Computed values

We ran r²SCAN on the 193Ir Mössbauer spectrum of LaHfZrIr2 (I-4m2) and found that its isomer shift at Ir nuclei with respect to a metallic Ir absorber is 2.57 mm/s. When the 193Ir Mössbauer spectrum of IrSiSe (P21/c) is calculated with r²SCAN, the isomer shift at Ir nuclei with respect to a metallic Ir absorber is -0.08 mm/s. When the 193Ir Mössbauer spectrum of Nb2VIr (P4_2/mmc) is calculated with r²SCAN, the isomer shift at Ir nuclei with respect to a metallic Ir absorber is 1.82 mm/s. When the 193Ir Mössbauer spectrum of Zr6IrPd5 (Immm) is calculated with r²SCAN, the isomer shift at Ir nuclei with respect to a metallic Ir absorber is 2.67 mm/s. We ran r²SCAN on the 193Ir Mössbauer spectrum of Ca2NiIr3 (R-3m) and found that its isomer shift at Ir nuclei with respect to a metallic Ir absorber is 1.52 mm/s. We ran r²SCAN on the 193Ir Mössbauer spectrum of K2IrF6 (P-3m1) and found that its isomer shift at Ir nuclei with respect to a metallic Ir absorber is -1.57 mm/s. When the 193Ir Mössbauer spectrum of LaIrGeN (P4/nmm) is calculated with r²SCAN, the isomer shift at Ir nuclei with respect to a metallic Ir absorber is -0.56 mm/s. We ran r²SCAN on the 193Ir Mössbauer spectrum of SrMg4Ir (Pmma) and found that its isomer shift at Ir nuclei with respect to a metallic Ir absorber is 1.11 mm/s. When the 193Ir Mössbauer spectrum of Sr2IrGe (Amm2) is calculated with r²SCAN, the isomer shift at Ir nuclei with respect to a metallic Ir absorber is 1.11 mm/s. We ran r²SCAN on the 193Ir Mössbauer spectrum of LiIrSb (P4/nmm) and found that its isomer shift at Ir nuclei with respect to a metallic Ir absorber is -0.83 mm/s. When the 193Ir Mössbauer spectrum of Y2IrSn (P4/mmm) is calculated with r²SCAN, the isomer shift at Ir nuclei with respect to a metallic Ir absorber is 1.51 mm/s. When the 193Ir Mössbauer spectrum of NaYbIrH6 (F-43m) is calculated with r²SCAN, the isomer shift at Ir nuclei with respect to a metallic Ir absorber is 0.50 mm/s and the quadrupole splitting ΔEQ of Ir is 0.00 mm/s. We ran r²SCAN on the 193Ir Mössbauer spectrum of La3IrIn3Ge2 (P-62m) and found that its isomer shift at Ir nuclei with respect to a metallic Ir absorber is 0.15 mm/s. When the 193Ir Mössbauer spectrum of MgRhIrZn (F-43m) is calculated with r²SCAN, the isomer shift at Ir nuclei with respect to a metallic Ir absorber is -0.62 mm/s and the quadrupole splitting ΔEQ of Ir is 0.00 mm/s. When the 193Ir Mössbauer spectrum of IrPd3B2 (Pm) is calculated with r²SCAN, the isomer shift at Ir nuclei with respect to a metallic Ir absorber is -0.50 mm/s. When the 193Ir Mössbauer spectrum of orthorhombic IrF6 is calculated with r2SCAN+rVV10, the isomer shift at Ir nuclei with respect to a metallic Ir absorber is 0.76 mm/s. When the 193Ir Mössbauer spectrum of Co2Rh2IrPt2 (C2/m) is calculated with r²SCAN, the isomer shift at Ir nuclei with respect to a metallic Ir absorber is 0.52 mm/s. When the 193Ir Mössbauer spectrum of La6IrAg5 (Cmmm) is calculated with r²SCAN, the isomer shift at Ir nuclei with respect to a metallic Ir absorber is 2.35 mm/s. When the 193Ir Mössbauer spectrum of Zr3Fe2Ir (P4/mmm) is calculated with r²SCAN, the isomer shift at Ir nuclei with respect to a metallic Ir absorber is 1.47 mm/s. We ran r²SCAN on the 193Ir Mössbauer spectrum of Y3Mg3IrCu2 (P-62m) and found that its isomer shift at Ir nuclei with respect to a metallic Ir absorber is 1.74 mm/s. We ran r²SCAN on the 193Ir Mössbauer spectrum of NiIr (C2/m) and found that its isomer shift at Ir nuclei with respect to a metallic Ir absorber is 0.74 mm/s. We ran r²SCAN on the 193Ir Mössbauer spectrum of Cr2CoIr (P4/mmm) and found that its isomer shift at Ir nuclei with respect to a metallic Ir absorber is 1.54 mm/s. We ran r²SCAN on the 193Ir Mössbauer spectrum of Na3Sc2IrO6 (C2/m) and found that its isomer shift at Ir nuclei with respect to a metallic Ir absorber is -2.23 mm/s. We ran r2SCAN+rVV10 on the 193Ir Mössbauer spectrum of Ba8RhIr2 (C2/m) and found that its isomer shift at Ir nuclei with respect to a metallic Ir absorber is 3.11 mm/s.